{"formula": "SrRu2B2", "sg": "I4/mmm, tetragonal", "xc": "r2SCAN meta-GGA", "average net Bader charge per Sr atom [e]": 1.43, "average net Bader charge per Ru atom [e]": -0.40, "average net Bader charge per B atom [e]": -0.32}